Computed values

DFT (r2SCAN) predicts that neutral V_Hf (site 1 of 2) in Hf₂Pt₃Pd₃ (P6₃/mmc, #194) (32-atom cell, chemical potentials of the pure elements) has a defect formation energy of 6.37 eV.

DFT (PBEsol) predicts that a neutral Co-on-Zr antisite (13-fold site) in Zr4Co7Ge3Si3 (R3m) (34-atom cell, from the pure elements) has a defect formation energy of 2.78 eV.

PET-OMat-S (machine-learned potential) predicts that neutral V_Co in LuCoH₃ (Cmcm, #63) (30-atom cell, chemical potentials of the pure elements) has a defect formation energy of 1.11 eV.

TM gives a neutral Nb-on-Mo antisite in Ta6NbMo (Cmmm) (32-atom cell, from the pure elements) (remark: doubtful: it includes the strain energy of another functional's geometry) a defect formation energy of 0.24 eV.

PET-OMAD-S (machine-learned potential) predicts that neutral Sb_Sc (next to 3 S and 3 Sb) in Sc₄SbS₃ (P6₃/mmc, #194) (48-atom cell, chemical potentials of the pure elements) has a defect formation energy of 3.50 eV.

PET-OMat-S (machine-learned potential) gives neutral V_La in La₂MnRh₄Ge₃ (P4̄m2, #115) (30-atom cell, chemical potentials of the pure elements) (remark: not the ground state) a defect formation energy of 3.93 eV.

r2SCAN+D3(BJ) predicts that neutral In_Ga (site 1 of 2) in InGaAlAs₃ (C2, #5) (36-atom cell, chemical potentials of the pure elements) has a defect formation energy of 0.21 eV.

DFT (PBEsol) predicts that a neutral C interstitial in ZrNb2N3 (R32) (48-atom cell, from the pure elements) has a defect formation energy of 4.67 eV.

DFT (PBEsol) predicts that a neutral Pb-on-Mg antisite (next to 4 S and 2 Se) in Mg2Pb4S5Se (Pmm2) (24-atom cell, from the pure elements) has a defect formation energy of 1.71 eV.

DFT (r2SCAN) gives a neutral In-on-Cr antisite in CrPd6In (P4/mmm) (32-atom cell, from the pure elements) a defect formation energy of -1.12 eV.

hybrid DFT (HSE06) predicts that neutral V_Ge in LaAl₃Ge₂ (P6₃/mmc, #194) (48-atom cell, chemical potentials of the pure elements) (remark: doubtful: it includes the strain energy of another functional's geometry) has a defect formation energy of 1.01 eV.

hybrid DFT (HSE06) predicts that neutral V_Sr in Cs₂SrMgBi₂ (P4̄m2, #115) (24-atom cell, chemical potentials of the pure elements) (remark: doubtful: it includes the strain energy of another functional's geometry) has a defect formation energy of 3.56 eV.

PET-OMAD-S+D3(BJ) (machine-learned potential) predicts that a neutral Au vacancy in NaAu3HfTe4 (P-43m) (36-atom cell, from the pure elements) has a defect formation energy of 0.24 eV.

vdW-DF-C09 predicts that neutral Rhᵢ in half-Heusler HfRhAs (24-atom cell, chemical potentials of the pure elements) (remark: doubtful: it includes the strain energy of another functional's geometry) has a defect formation energy of 1.76 eV.

DFT (r2SCAN) predicts that neutral Al_Mg in MgLaGa₂Al (I4̄m2, #119) (25-atom cell, chemical potentials of the pure elements) has a defect formation energy of 0.01 eV.

PET-OMat-S (machine-learned potential) gives neutral V_In (next to 3 Ag, 5 Au and 4 In) in Au₅Ag₄In₃ (Cm, #8) (36-atom cell, chemical potentials of the pure elements) a defect formation energy of 0.53 eV.

r2SCAN+rVV10+SOC gives a neutral Te vacancy in In2AlTe4 (I-42m) (28-atom cell, from the pure elements) (remark: doubtful: it includes the strain energy of another functional's geometry) a defect formation energy of 1.10 eV.

DFT (PBEsol) predicts that neutral V_Mg in ordered LiMg₀.₅Zn₀.₅N (R3m, #160) (24-atom cell, chemical potentials of the pure elements) has a defect formation energy of 4.12 eV.

DFT (PBEsol) predicts that neutral Bᵢ in SrPd₄Si₂ (P4₂/mnm, #136) (28-atom cell, chemical potentials of the pure elements) has a defect formation energy of 1.22 eV.

hybrid DFT (HSE06) gives neutral V_As in CaSnAs₂O₈ (C2/m, #12) (48-atom cell, chemical potentials of the pure elements) a defect formation energy of 8.48 eV.

DFT (PBEsol) gives a neutral Sc vacancy in ScHfZr2 (P4/mmm) (32-atom cell, from the pure elements) a defect formation energy of 2.31 eV.

N12 gives neutral V_O in Ra₂IrNiO₆ (Fm3̄m, #225) (30-atom cell, chemical potentials of the pure elements) (remark: doubtful: it includes the strain energy of another functional's geometry) a defect formation energy of 3.17 eV.

DFT (PBEsol) gives neutral V_Ti in Ti₂TaRu₆Al₃ (P3̄m1, #164) (36-atom cell, chemical potentials of the pure elements) a defect formation energy of 5.15 eV.

DFT (r2SCAN) predicts that a neutral Cu interstitial in Zr6CoCl15 (Im-3m) (44-atom cell, from the pure elements) has a defect formation energy of 2.31 eV.

hybrid DFT (HSE06) gives neutral Ga_Te (next to 1 Ga and 5 In) in ordered In₀.₆₂₅Ga₀.₃₇₅Te (I4/mmm, #139) (32-atom cell, chemical potentials of the pure elements) (remark: doubtful: it includes the strain energy of another functional's geometry) a defect formation energy of 1.04 eV.

SevenNet-l3i5 (machine-learned potential) predicts that neutral V_Zn in Sc₄IrPt₂Zn (R3̄m, #166) (32-atom cell, chemical potentials of the pure elements) has a defect formation energy of 0.54 eV.

DFT (r2SCAN) gives neutral P_Al (site 2 of 3) in In₃Al₃PAs₅ (R3, #146) (24-atom cell, chemical potentials of the pure elements) a defect formation energy of 2.96 eV.

SCAN+rVV10 gives neutral In_Sb (site 3 of 4) in ordered In₀.₄Ga₀.₆As₀.₂Sb₀.₈ (Imm2, #44) (30-atom cell, chemical potentials of the pure elements) (remark: doubtful: it includes the strain energy of another functional's geometry) a defect formation energy of 1.19 eV.

PET-OMAD-S (machine-learned potential) predicts that neutral Ti_Pd (next to 8 Pd and 4 Ti) in TiPd₆In (P4/mmm, #123) (32-atom cell, chemical potentials of the pure elements) has a defect formation energy of -0.17 eV.

SevenNet-0 (machine-learned potential) gives a neutral Ti interstitial in Mg7TiH16 (Fm-3m) (24-atom cell, from the pure elements) a defect formation energy of 1.08 eV.

AM05 gives neutral V_S (site 1 of 2) in Y₈C₃NS₄ (R3̄m, #166) (32-atom cell, chemical potentials of the pure elements) (remark: doubtful: it includes the strain energy of another functional's geometry) a defect formation energy of 4.79 eV.

DFT (PBEsol) gives neutral Nbᵢ in Ti₃NbN (Pm3̄m, #221) (35-atom cell, chemical potentials of the pure elements) a defect formation energy of 4.71 eV.